Within r2SCAN, Ni2MnGa [I4/mmm] is found to have a mean CLTE (100 K) of 7.3 ×10⁻⁶ K⁻¹, a mean CLTE (200 K) of 11.2 ×10⁻⁶ K⁻¹, a mean CLTE (300 K) of 12.3 ×10⁻⁶ K⁻¹, a mean CLTE (400 K) of 12.7 ×10⁻⁶ K⁻¹, a mean CLTE (500 K) of 12.9 ×10⁻⁶ K⁻¹ and a mean CLTE (700 K) of 13.1 ×10⁻⁶ K⁻¹.
Within r2SCAN, Ir6Sn5B2 [P-62m] is found to have a mean CLTE (100 K) of 6.3 ×10⁻⁶ K⁻¹, a mean CLTE (200 K) of 8.1 ×10⁻⁶ K⁻¹, a mean CLTE (300 K) of 8.7 ×10⁻⁶ K⁻¹, a mean CLTE (400 K) of 9.0 ×10⁻⁶ K⁻¹, a mean CLTE (500 K) of 9.2 ×10⁻⁶ K⁻¹ and a mean CLTE (700 K) of 9.4 ×10⁻⁶ K⁻¹.
NbBO4 [I41/amd] was studied in r2SCAN, where its mean CLTE (200 K) equals 2.3 ×10⁻⁶ K⁻¹, its mean CLTE (300 K) equals 3.4 ×10⁻⁶ K⁻¹, its mean CLTE (400 K) equals 4.2 ×10⁻⁶ K⁻¹, its mean CLTE (500 K) equals 4.7 ×10⁻⁶ K⁻¹, its mean CLTE (700 K) equals 5.2 ×10⁻⁶ K⁻¹ and its mean CLTE (1000 K) equals 5.6 ×10⁻⁶ K⁻¹.
Ag3BiCd2O6 [C2/m] was studied in r2SCAN, where its mean CLTE (100 K) equals 2.5 ×10⁻⁶ K⁻¹, its mean CLTE (200 K) equals 5.5 ×10⁻⁶ K⁻¹, its mean CLTE (300 K) equals 6.9 ×10⁻⁶ K⁻¹, its mean CLTE (400 K) equals 7.6 ×10⁻⁶ K⁻¹, its mean CLTE (500 K) equals 8.0 ×10⁻⁶ K⁻¹ and its mean CLTE (700 K) equals 8.4 ×10⁻⁶ K⁻¹.